Computed values

Q: What does Stillinger-Weber (force field) give for Cd4Hg2SeSTe4 [C2]?
A: The transverse speed of sound in a polycrystal is 1.778 km/s and the elastic Debye temperature is 187.8 K.